1. Fe2Ni3Pd4 in C2/m: HISS computed band gap Eg 0.0 eV
2. Cu3Ag3In2 in R-3m, +3% biaxial strain in the (10-10) plane: GGA-PBEsol (remark: doubtful: the k-mesh, or the interpolation on it, may be too coarse) DOS near EF (about ±0.2 eV) 0.286 states/eV per atom
3. Zr2CoNi3Ge3 in Amm2, +2% biaxial strain in the (001) plane: GGA-PBEsol V/N 14 Å^3/atom
4. MnCo2Ge in Fm-3m: GGA-PBEsol element-resolved orbital moment for the most magnetic element 0.015 Bohr magnetons
5. InAl3NAs3 in P3m1: MS-B86bl V/N 21 Å^3/atom
6. Ti4VN4 in I4/m: rVV10 DOS near EF (about ±0.2 eV) 0.475 states/eV per atom
7. C2H10N2OS3W in P2_1/c: rVV10 computed band gap Eg 2.4 eV
8. Mn5FeCo4 in P4/mmm: SOGGA DOS near EF (about ±0.2 eV) 0.942 states/eV per atom, spin polarization near the Fermi level 80.12 %, largest local magnetic moment (spin contribution) 2.735 Bohr magnetons